crystal  case  functional  remark  optical charge-transition level from charge -1 to -2, relative to the 4H-SiC VBM [eV]  relaxation energy after the vertical transition from charge -1 to -2 [eV]  optical charge-transition level from charge -2 to -1, relative to the 4H-SiC VBM [eV]  relaxation energy after the vertical transition from charge -2 to -1 [eV]  mass-weighted displacement ΔQ between charge states -1 and -2 [amu^½ Å]
C interstitial near the 4H-SiC(11-20)/nitrided SiO2 interface  interface 2, site 7.3 Å inside 4H-SiC, bonding (1C, 2Si) at +2 and (1C, 3Si) at -2  HSE06  one site in one model; this method missed its lab check  3.27  0.42  2.39  0.47  1.1